Compound & Case & Functional & Remark & Binding energy per atom against free atoms (positive if bound) [eV] \\
\hline
Sn_6 on Si(100)-(2×1) fully terminated by H at one H per dimer atom & most stable structure located, not reacted with the substrate & HSE06+D3(BJ)//r2SCAN+rVV10 & the same calculation in r2SCAN+rVV10 missed its lab check & 2.82 \\